DFT results

Q: What does RPBE give for an isolated Co adatom on Cu(111) with 25% Zn in the top layer (remark: the same calculation in r2SCAN+rVV10 missed its lab check on metal adatoms; the added element's arrangement is assumed)?
A: The adsorption energy referenced to the isolated gas-phase atom (negative if bound) is -2.380 eV.